According to r2SCAN+rVV10, a neutral Si atom on C's site in H-terminated (110) face of diamond (slab model with a 1.07 nm² lateral cell) has a q(Si) from Bader partitioning, first atomic layer of 2.92 e, a second-layer Si Bader charge of 3.03 e, a QTAIM charge of the Si atom in the third atomic layer of 3.06 e, a Bader charge of the Si atom in the fourth atomic layer of 3.07 e and a Bader atomic charge of Si in the fifth atomic layer from the surface of 3.07 e.